AlN, defect pair of an yttrium-on-aluminum substitution and a zinc-on-aluminum substitution, charge -1, atom: Zn with 4 N at 2.01 to 2.02 Å, part of the defect by HSE06 ΔSCF on r2SCAN geometries (remark: such values missed their lab check, which had only other elements) => Zn 2p binding energy minus that of zinc substituting for aluminum in charge state -1 0.08 eV